Calculated properties

compound, space group, case, theory, remark, result
beta-Si3N4, P63/m, "B on Si's site next to O on N's site, charge 0, on the N site with 3 Si at 1.73 Å", r2SCAN, such values missed their lab check; the frozen core may make Si's shifts 10 to 20% too large, initial-state Si 2p binding-energy shift from the perfect crystal (one atom 2.4 Å from the defect's centre) 0.18 eV; initial-state Si 2p binding-energy shift from the perfect crystal (one atom 2.5 Å from the defect's centre) 0.19 eV; initial-state Si 2p binding-energy shift from the perfect crystal (one atom 3.2 Å from the defect's centre) -0.03 eV; initial-state Si 2p binding-energy shift from the perfect crystal (mean over 2 atoms 3.5 Å from the defect's centre) -0.07 eV
diamond cubic Si, Fd-3m, "Sb on Si's site next to interstitial N, charge 0", r2SCAN, such values missed their lab check; one k-point can split like atoms by about 0.3 eV; the frozen core may make Si's shifts 10 to 20% too large, initial-state Si 2p binding-energy shift from the perfect crystal (one atom 0.9 Å from the defect's centre) 0.35 eV; initial-state Si 2p binding-energy shift from the perfect crystal (one atom 1.8 Å from the defect's centre) -0.24 eV; initial-state Si 2p binding-energy shift from the perfect crystal (mean over 2 atoms 2.8 Å from the defect's centre) -0.06 eV; initial-state Si 2p binding-energy shift from the perfect crystal (mean over 2 atoms 3.4 Å from the defect's centre) -0.19 eV; initial-state Si 2p binding-energy shift from the perfect crystal (mean over 2 atoms 3.6 Å from the defect's centre) 0.24 eV; initial-state Si 2p binding-energy shift from the perfect crystal (one atom 3.9 Å from the defect's centre) 0.01 eV
alpha-quartz silica, -, "N at the O position neighboring Sn at the Si position (N_O–Sn_Si), charge -1", r2SCAN, such values missed their lab check, "initial-state Si 2p binding-energy shift from the perfect crystal (one atom 3.4 Å from the defect's centre) -1.08 eV; initial-state O 1s binding-energy shift from the perfect crystal (one atom 3.4 Å from the defect's centre, the lower in value of 2 sorts there) -1.18 eV; initial-state O 1s binding-energy shift from the perfect crystal (one atom 3.4 Å from the defect's centre, the higher in value of 2 sorts there) -0.77 eV; initial-state Si 2p binding-energy shift from the perfect crystal (one atom 3.5 Å from the defect's centre) -0.66 eV; initial-state O 1s binding-energy shift from the perfect crystal (one atom 3.7 Å from the defect's centre) -0.86 eV; initial-state Si 2p binding-energy shift from the perfect crystal (one atom 3.9 Å from the defect's centre) -0.86 eV"
4H-silicon carbide, "P63mc, No. 186", "As at the Si position neighboring O at the C position (As_Si–O_C), 4H polytype, charge +1, on the C site with 4 Si at 1.88 to 1.90 Å and the Si site with 4 C at 1.88 to 1.89 Å", r2SCAN, such values missed their lab check, "initial-state Si 2p binding-energy shift from the perfect crystal (one atom 2.2 Å from the defect's centre) 1.29 eV; initial-state Si 2p binding-energy shift from the perfect crystal (one atom 2.3 Å from the defect's centre, the lower in value of 2 sorts there) 1.18 eV; initial-state Si 2p binding-energy shift from the perfect crystal (one atom 2.3 Å from the defect's centre, the higher in value of 2 sorts there) 1.29 eV; initial-state C 1s binding-energy shift from the perfect crystal (one atom 2.7 Å from the defect's centre, the lower in value of 2 sorts there) 0.67 eV; initial-state C 1s binding-energy shift from the perfect crystal (mean over 2 atoms 2.7 Å from the defect's centre, the higher in value of 2 sorts there) 0.77 eV; initial-state C 1s binding-energy shift from the perfect crystal (one atom 2.9 Å from the defect's centre) 0.78 eV"